DFT results

1. monoclinic Ga2Ag4La3 (space group C2/m): r²SCAN principal component of the electric field gradient at the gallium site 7.47 ×10²¹ V/m², EFG asymmetry parameter η at the Ga site 0.01, absolute value of the nuclear quadrupole coupling constant of gallium 30.9 MHz, max. NQR freq. (Ga) 15.5 MHz
2. Li2In (space group Cmcm): r²SCAN principal component of the electric field gradient at the indium site 4.66 ×10²¹ V/m², EFG asymmetry parameter η at the In site 0.20, absolute value of the nuclear quadrupole coupling constant of indium 87.0 MHz, max. NQR freq. (In) 14.5 MHz
3. orthorhombic ScLiK2P2 (space group Ibam): r2SCAN+rVV10 principal component of the electric field gradient at the potassium site -0.67 ×10²¹ V/m², EFG asymmetry parameter η at the K site 0.35, absolute value of the nuclear quadrupole coupling constant of potassium 0.984 MHz, max. NQR freq. (K) 0.502 MHz, principal component of the electric field gradient at the lithium site 0.106 ×10²¹ V/m², EFG asymmetry parameter η at the Li site 0.45
4. triclinic Nb2TaTi4 (space group P-1): r²SCAN principal component of the electric field gradient at the tantalum site 4.23 ×10²¹ V/m², EFG asymmetry parameter η at the Ta site 0.72, absolute value of the nuclear quadrupole coupling constant of tantalum 325 MHz, max. NQR freq. (Ta) 65.7 MHz, principal component of the electric field gradient at the niobium site -3.90 ×10²¹ V/m², EFG asymmetry parameter η at the Nb site 0.52
5. LiFe3O4 (space group P-1): r2SCAN+U principal component of the electric field gradient at the lithium site -0.084 ×10²¹ V/m², EFG asymmetry parameter η at the Li site 0.99, absolute value of the nuclear quadrupole coupling constant of lithium 0.082 MHz, max. NQR freq. (Li) 0.047 MHz
6. orthorhombic Rh6Mg5P (space group Immm): r²SCAN principal component of the electric field gradient at the phosphorus site 1.86 ×10²¹ V/m², EFG asymmetry parameter η at the P site 0.74
7. monoclinic Sc3La2Ge4 (space group P21/c): r²SCAN principal component of the electric field gradient at the lanthanum site 6.04 ×10²¹ V/m², EFG asymmetry parameter η at the La site 0.30, absolute value of the nuclear quadrupole coupling constant of lanthanum 30.1 MHz, max. NQR freq. (La) 6.39 MHz
8. trigonal TlCsSiF6 (space group P312): r²SCAN principal component of the electric field gradient at the silicon site 0.105 ×10²¹ V/m², EFG asymmetry parameter η at the Si site 0.00, principal component of the electric field gradient at the fluorine site 11.7 ×10²¹ V/m², EFG asymmetry parameter η at the F site 0.13